| Compound | Space group | Method | Mixing energy relative to B5N4P and Al5N4P in the Imm2 structure [meV/atom] |
|---|---|---|---|
| AlB4N4P | Cm | DFT-PBEsol | 56.67 |